First-principles data

Within r²SCAN with HSE06 band edges, gallium on the aluminum site in GaAl₂N₃ (Cm) (2a site, fractional coordinates 0.39, 0, 0.28, growth limit where the defect forms most readily) is found to have a formation energy at the VBM for charge state 0 of 0.05 eV.